Computed values

Compound	Case	Theory	Remark	net areal density of Si atoms added per cycle at 100 °C [atoms/nm²]	net areal density of Ti atoms added per cycle at 100 °C [atoms/nm²]
thermal ALD of TiSi2 on Si-terminated C49-TiSi2(021) (axes a < c < b) from Ti(CH3)Cl3, then Si2Cl6, then H2	doses: 10 Pa for 2 s then 100 Pa for 10 s then 100 Pa for 10 s, with 5 s purges	a mean-field microkinetic model on optB88-vdW//rev-vdW-DF2 (worse than guessing on published processes)	this model missed its lab check; the model has no sink for the precursor's carbon, so any that stays limits growth; no growth of TiSi2, with solid SiC favoured; that may be false, as this functional puts deposition too far uphill	0.00	0.00